Calculated properties

compound  case  functional  remark  result
gas-phase dissociative electron attachment e⁻ + SiMe3Cl → SiMe3 + Cl⁻  -  r2SCAN-D4//ωB97X-D3(BJ)  not checked against measurements  thermochemical threshold energy at 0 K 1.37 eV
fcc Ir(511) with a flat, clean surface  primitive surface cell  r2SCAN meta-GGA  not checked against measurements  fraction of electrons reflected into another band 0.41